First-principles data

Zn3Mo2O11Te [C2/m] by r²SCAN+U (remark: without LO-TO splitting) -> top zone-centre optical mode 959 cm-1